{"compound": "RbTbMo2O8", "space_group": "P-3m1", "method": "r2SCAN shifted to the HSE06 gap", "ordinary refractive index at 589 nm": 1.80, "n_c(589 nm)": 1.84}
{"compound": "FeAlO3", "space_group": "R-3", "method": "r2SCAN+U shifted to the HSE06 gap", "ordinary refractive index at 589 nm": 2.11, "n_c(589 nm)": 2.07}
{"compound": "CaNi2O4", "space_group": "C2/c", "method": "r2SCAN+U shifted to the HSE06 gap", "RI at 589 nm (vibration direction 17° from a)": 2.40, "index of refraction at 589 nm for light polarized 56° from the c-axis": 2.50, "refractive index n along [010] at λ = 589 nm": 2.71}
{"compound": "monoclinic Cs₃Bi₂UTe₆", "space_group": "C2/m", "method": "r2SCAN+rVV10 shifted to the HSE06 gap", "refractive index at 589 nm normal to the ab plane": 2.88, "RI at 589 nm (vibration direction 18° from a)": 3.05, "refractive index at 589 nm in a direction 18° from the b axis": 3.09}
{"compound": "rhombohedral RbNaTlSb", "space_group": "R3m", "method": "r2SCAN shifted to the HSE06 gap+SOC", "ordinary refractive index at 589 nm": 4.18, "n_c(589 nm)": 3.12}
{"compound": "orthorhombic KSrP", "space_group": "Pnma", "method": "r2SCAN+rVV10 shifted to the HSE06 gap", "real part of the refractive index for E ∥ a at 589 nm": 2.72, "refractive index n along [010] at λ = 589 nm": 2.68, "n_c(589 nm)": 2.72}
{"compound": "tetragonal K₃CdH₅", "space_group": "I4/mcm", "method": "r2SCAN shifted to the HSE06 gap", "ordinary refractive index at 589 nm": 1.73, "n_c(589 nm)": 1.76}
{"compound": "orthorhombic Cs₂TlI₃", "space_group": "Immm", "method": "r2SCAN shifted to the HSE06 gap+SOC", "real part of the refractive index for E ∥ a at 589 nm": 2.00, "refractive index n along [010] at λ = 589 nm": 2.00, "n_c(589 nm)": 1.97}
{"compound": "trigonal SrCa₂Sb₂", "space_group": "P-3m1", "method": "r2SCAN+rVV10 shifted to the HSE06 gap", "ordinary refractive index at 589 nm": 3.21, "n_c(589 nm)": 3.32}
{"compound": "orthorhombic ScVO₂Br₂", "space_group": "Pmm2", "method": "r2SCAN+U+rVV10 shifted to the HSE06 gap", "real part of the refractive index for E ∥ a at 589 nm": 2.14, "refractive index n along [010] at λ = 589 nm": 1.95, "n_c(589 nm)": 2.04}
{"compound": "triclinic C₆H₁₂CaO₁₂S₂", "space_group": "P-1", "method": "r2SCAN+rVV10 shifted to the HSE06 gap", "RI at 589 nm (vibration direction 8° from a)": 1.52, "refractive index at 589 nm in a direction 18° from the b axis": 1.69, "index of refraction at 589 nm for light polarized 23° from the c-axis": 1.76}
{"compound": "tetragonal LaFeO₄", "space_group": "I4₁/amd", "method": "r2SCAN+U shifted to the HSE06 gap", "ordinary refractive index at 589 nm": 3.03, "n_c(589 nm)": 3.44}
{"compound": "Na3ScSi2O7", "space_group": "Pnma", "method": "r2SCAN shifted to the HSE06 gap", "real part of the refractive index for E ∥ a at 589 nm": 1.63, "refractive index n along [010] at λ = 589 nm": 1.63, "n_c(589 nm)": 1.64}
{"compound": "Cr4O3F9", "space_group": "P1", "method": "r2SCAN+U shifted to the HSE06 gap", "index of refraction at 589 nm for light polarized 45° from the c-axis": 1.31, "index of refraction at 589 nm for light polarized 47° from the c-axis": 1.93, "RI at 589 nm (vibration direction 13° from a)": 2.55}
{"compound": "RbRuCl6", "space_group": "R-3m", "method": "r2SCAN+rVV10 shifted to the HSE06 gap", "ordinary refractive index at 589 nm": 3.82, "n_c(589 nm)": 3.56}
{"compound": "monoclinic Cu₂CoF₉", "space_group": "C2/m", "method": "r2SCAN+U shifted to the HSE06 gap", "index of refraction at 589 nm for light polarized 20° from the c-axis": 2.11, "refractive index n along [010] at λ = 589 nm": 2.13, "RI at 589 nm (vibration direction 20° from a)": 2.14}
{"compound": "Ni5(PO4)4", "space_group": "P-1", "method": "r2SCAN+U shifted to the HSE06 gap", "index of refraction at 589 nm for light polarized 32° from the c-axis": 1.39, "refractive index at 589 nm in a direction 44° from the b axis": 1.71, "RI at 589 nm (vibration direction 43° from a)": 1.89}
{"compound": "triclinic C₇H₁₀FN₃O₃S", "space_group": "P-1", "method": "r2SCAN+rVV10 shifted to the HSE06 gap", "refractive index at 589 nm in a direction 29° from the b axis": 1.58, "index of refraction at 589 nm for light polarized 38° from the c-axis": 1.74, "RI at 589 nm (vibration direction 8° from a)": 1.79}
{"compound": "triclinic K₃TiO₃(NH₂)", "space_group": "P-1", "method": "r2SCAN shifted to the HSE06 gap", "index of refraction at 589 nm for light polarized 24° from the c-axis": 1.67, "RI at 589 nm (vibration direction 39° from a)": 1.73, "refractive index at 589 nm in a direction 35° from the b axis": 1.74}
{"compound": "KLiHgSe2", "space_group": "C2/m", "method": "r2SCAN+rVV10 shifted to the HSE06 gap", "index of refraction at 589 nm for light polarized 36° from the c-axis": 2.37, "RI at 589 nm (vibration direction 45° from a)": 2.87, "refractive index n along [010] at λ = 589 nm": 2.91}
{"compound": "tetragonal CuCoBr₄", "space_group": "I-4", "method": "r2SCAN+U+rVV10 shifted to the HSE06 gap", "ordinary refractive index at 589 nm": 2.46, "n_c(589 nm)": 2.11}
{"compound": "triclinic C₁₅H₁₇N₃OS", "space_group": "P-1", "method": "r2SCAN+rVV10 shifted to the HSE06 gap", "index of refraction at 589 nm for light polarized 43° from the c-axis": 1.56, "RI at 589 nm (vibration direction 23° from a)": 1.88, "refractive index at 589 nm in a direction 43° from the b axis": 2.17}
{"compound": "triclinic C₁₃H₁₆N₂S", "space_group": "P-1", "method": "r2SCAN+rVV10 shifted to the HSE06 gap", "index of refraction at 589 nm for light polarized 36° from the c-axis": 1.71, "RI at 589 nm (vibration direction 36° from a)": 1.74, "refractive index at 589 nm in a direction 23° from the b axis": 1.93}
{"compound": "monoclinic RbNpN₂", "space_group": "C2/m", "method": "r2SCAN shifted to the HSE06 gap", "index of refraction at 589 nm for light polarized 24° from the c-axis": 2.14, "refractive index n along [010] at λ = 589 nm": 2.35, "RI at 589 nm (vibration direction 12° from a)": 3.14}
{"compound": "monoclinic Yb(H₂PO₂)₃", "space_group": "C2/m", "method": "r2SCAN+rVV10 shifted to the HSE06 gap", "RI at 589 nm (vibration direction 10° from a)": 1.53, "refractive index (589 nm, nearly ⊥ ab plane)": 1.56, "refractive index n along [010] at λ = 589 nm": 1.57}
{"compound": "trigonal BaMnMoO₆", "space_group": "P312", "method": "r2SCAN+U shifted to the HSE06 gap", "ordinary refractive index at 589 nm": 2.35, "n_c(589 nm)": 2.18}
{"compound": "rhombohedral Cs₃Dy₃ZrS₈", "space_group": "R-3m", "method": "r2SCAN+rVV10 shifted to the HSE06 gap", "ordinary refractive index at 589 nm": 2.40, "n_c(589 nm)": 2.25}
{"compound": "Zn₂SiO₄-V", "method": "r2SCAN shifted to the HSE06 gap", "real part of the refractive index for E ∥ a at 589 nm": 1.85, "refractive index n along [010] at λ = 589 nm": 1.85, "n_c(589 nm)": 1.84, "lab value": "refractive index = 1.77 (beta (modified spinel), at 589 nm, greatest principal value)"}
{"compound": "orthorhombic Ca₂AlRhO₅", "space_group": "Cmc2₁", "method": "r2SCAN shifted to the HSE06 gap", "real part of the refractive index for E ∥ a at 589 nm": 2.24, "refractive index n along [010] at λ = 589 nm": 2.10, "n_c(589 nm)": 2.04}
{"compound": "orthorhombic MnHfSe₃", "space_group": "Ama2", "method": "r2SCAN+rVV10 shifted to the HSE06 gap", "real part of the refractive index for E ∥ a at 589 nm": 3.71, "refractive index n along [010] at λ = 589 nm": 3.24, "n_c(589 nm)": 3.56}
{"compound": "MnSn2Te3", "space_group": "Pnma", "method": "r2SCAN+rVV10 shifted to the HSE06 gap", "real part of the refractive index for E ∥ a at 589 nm": 5.85, "refractive index n along [010] at λ = 589 nm": 4.69, "n_c(589 nm)": 4.60}
{"compound": "C6H6O2S", "space_group": "P21/c", "method": "r2SCAN+rVV10 shifted to the HSE06 gap", "index of refraction at 589 nm for light polarized 13° from the c-axis": 1.91, "refractive index n along [010] at λ = 589 nm": 2.02, "RI at 589 nm (vibration direction 23° from a)": 2.30}